Simulation summary

amorphous phase of InGaZnO₄ (270 K/ps quench), O atom (bonded to 3 In; 3.90 Å from the defect) at interstitial H (charge -1; as H on metal; nearest metals In at 1.8 Å, In at 2.8 Å, Zn at 3.1 Å, Ga at 3.1 Å and Zn at 3.3 Å) / r²SCAN (remark: such values missed their lab check; a learned potential made the glass; usually not the lowest form at this charge) / ¹⁷O quadrupolar coupling constant C_Q: 3.78 MHz / EFG asymmetry parameter η: 0.36